Computed values

formula & symmetry & case & method & remark & result \\
\hline
PuCoC2 & Amm2, orthorhombic & (001) in-plane biaxial strain of +1.5% & PBEsol+SOC & - & magnetic moment 1.07 μB per atom \\
ordered Mg0.25Zn0.75S0.75Se0.25 & Cm, monoclinic & - & DFT-HSE06 & - & theoretical smallest direct gap 3.195 eV \\
In5GaP2As4 & P4mm & at 4.5 GPa & DFT-r2SCAN & - & volume 20.6 Å³ per atom \\
Pd3Sb2 & Ibam, orthorhombic & - & DFT-PBEsol & without LO-TO splitting & highest zone-center phonon 282 cm⁻¹ \\
C5H3BrN2Te2 & P1, triclinic & under an applied pressure of 4 GPa & r2SCAN+D3(BJ) & - & volume 13.8 Å³ per atom \\
87R-SiC & R3m, rhombohedral & ε_[1-100] = -0.75%, uniaxial & MACE-MPA-0 (machine-learned potential) & - & energy relative to the unstrained cell 0.751 meV/atom; uniaxial stress, positive in tension -3.032 GPa \\
Ga2AlPS3 & Cm, monoclinic & - & DFT-r2SCAN & - & electron effective mass 0.31 electron masses \\
SnPt2S3Se3 & P3m1, trigonal & (0001) in-plane biaxial strain of -1.6% & r2SCAN+D3(BJ)-ATM & - & volume 21.5 Å³ per atom \\
VNi5 & Cmmm & -1.5% uniaxial strain along [001] & DFT-r2SCAN & - & theoretical band gap 0.00 eV \\
MgPt6Ga & P4/mmm, tetragonal & - & TASK & - & density of states within about 0.2 eV of the Fermi level 0.644 states/eV per atom \\
Cu2AgSn6 & C2/m, monoclinic & - & DFT (LDA) & - & density of states within about 0.2 eV of the Fermi level 0.393 states/eV per atom \\
Cs2InSbI6 & Fm-3m, cubic & - & LC-ωPBE & doubtful: the run may have ended in a false, metastable or unconverged electronic or spin state & theoretical smallest direct gap 5.920 eV \\
Sn3P4 & P-43m & on the lattice of Ge3P4 & DFT-PBEsol & - & density of states within about 0.2 eV of the Fermi level 0.114 states/eV per atom; shear modulus (Hill average) 33.59 GPa; Young's modulus (Hill average) 89.49 GPa; elastic constant C11 117.4 GPa; elastic constant C12 74.61 GPa; elastic constant C44 45.45 GPa \\
SrPb2Se3 & Immm, orthorhombic & - & PET-OMAD-S (machine-learned potential) & - & shear modulus (Hill average) 23.09 GPa; Young's modulus (Hill average) 59.41 GPa; Poisson's ratio (Hill average) 0.286; longitudinal speed of sound in a polycrystal 3.309 km/s; transverse speed of sound in a polycrystal 1.811 km/s; elastic Debye temperature 195.6 K \\
Ti3NbCu2 & P4/mmm, tetragonal & (100) in-plane biaxial strain of +2.4% & PET-OMat-S (machine-learned potential) & - & energy relative to the unstrained cell 1.617 meV/atom; mean in-plane stress, positive in tension 0.435 GPa \\
Cu3SbTe4 & C2/m, monoclinic & - & PET-MAD-S 1.6 (machine-learned potential) & - & shear modulus (Hill average) 19.20 GPa; Young's modulus (Hill average) 51.05 GPa; Poisson's ratio (Hill average) 0.330; longitudinal speed of sound in a polycrystal 3.259 km/s; transverse speed of sound in a polycrystal 1.643 km/s; elastic Debye temperature 190.1 K \\
ordered GaP0.25As0.25Sb0.5 & Amm2, orthorhombic & - & DFT (LDA) & without LO-TO splitting & highest zone-center phonon 329 cm⁻¹ \\
LaAuSbBi & Pmm2, orthorhombic & ε_[001] = -1%, uniaxial & DFT-PBEsol & - & density of states within about 0.2 eV of the Fermi level 0.364 states/eV per atom; energy relative to the unstrained cell 0.393 meV/atom; uniaxial stress, positive in tension -0.479 GPa \\
FeCo4Pd & P3m1 & - & DFT-PBEsol & - & magnetic moment 1.55 μB per atom \\
Cu2AuIn & P4/mmm & - & DFT-PBEsol & - & theoretical band gap 0.00 eV \\
ZnTiGa2 & P4/mmm, tetragonal & at the lattice parameters of MgTiGa2 & PET-MAD-S 1.6 (machine-learned potential) & - & shear modulus (Hill average) 32.83 GPa; Young's modulus (Hill average) 85.65 GPa; elastic constant C11 118.6 GPa; elastic constant C12 46.37 GPa; elastic constant C13 53.39 GPa; elastic constant C33 113.8 GPa \\
Sc3IrRhPb & I4/mmm, tetragonal & ordered I4/mmm structure with 80% unlike-atom pairs & DFT-r2SCAN & - & formation energy -0.89 eV per atom \\
ordered Cd0.5Zn0.5SiO3 & P3m1, trigonal & - & mBJ & - & hole mass (harmonic mean over directions) 1.613 m_e; median energy of the optical transitions 11.63 eV \\
SrCd5Bi4 & P-3m1, trigonal & ε_[11-20] = -1%, uniaxial & DFT-HSE06 & - & theoretical band gap 0.00 eV \\
ordered Cd0.5Zn0.5S & Amm2, orthorhombic & - & HSEsol & - & theoretical smallest direct gap 1.605 eV; median energy of the optical transitions 6.008 eV \\
FeSeO4 & Cmcm, orthorhombic & - & PBEsol+DMFT & not the ground state & largest lasting moment of a d shell in the paramagnet 4.153 μB; largest instantaneous moment of a d shell 4.260 μB \\
KV2S2O & P4/mmm, tetragonal & +1.6% equibiaxial strain in (001), other strain components zero & DFT-PBEsol & - & magnetic moment 0.00 μB per atom \\
MnRh2Pt6 & C2/m, monoclinic & - & DFT-r2SCAN & not the ground state; doubtful & volume 14.8 Å³ per atom \\
BaMoS3 & Pm-3m, cubic & - & DFT-HSE06 & - & lowest optical phonon at the zone centre (negative if imaginary) 68.03 cm⁻¹ \\
Tl2PdF3Br & Amm2, orthorhombic & +6.75% [001]/[100] shear strain & DFT-r2SCAN & - & electron effective mass 0.96 electron masses \\
HgCu5 & Amm2, orthorhombic & - & PET-MAD-S 1.6 (machine-learned potential) & - & lowest optical phonon at the zone centre (negative if imaginary) 55.87 cm⁻¹ \\
BaSr4La4 & I4/mmm, tetragonal & - & SevenNet-l3i5 (machine-learned potential) & - & elastic constant C44 7.11 GPa; Poisson's ratio (Hill average) 0.402; longitudinal speed of sound in a polycrystal 2.505 km/s; transverse speed of sound in a polycrystal 1.013 km/s; elastic Debye temperature 95.45 K \\